Calculated properties

* ordered In0.75Ga0.25Te0.25Se0.75 [Cm], under uniaxial strain of +1% in the [001] direction: HSE06@PBE calculated minimum vertical band gap 0.796 eV
* ordered Ge0.5Si0.5O2 [Cmmm], uniaxial strain ∥ [100]: +3%, transverse dimensions constant: WC calculated minimum vertical band gap 2.836 eV